| compound | system | functional | remark | only stable charge state within the gap of amorphous In3GaZn2O8 [e] |
|---|---|---|---|---|
| hydrogen interstitial close to the amorphous HfO2/amorphous In3GaZn2O8 interface | host a-HfO2, depth from interface 1: 0.2 Å, bonded neighbors: 1 O at q = +1, 1 In and 1 Zn at q = -1 | HISS | one site in one model; shallow levels aren't counted | 1 |
| germanium substituting for indium together with added hydrogen near the amorphous Al2O3/amorphous In3GaZn2O8 interface | 2.3 Å from interface 1 on the amorphous In3GaZn2O8 side | HSE06 | one site in one model; shallow levels aren't counted | 2 |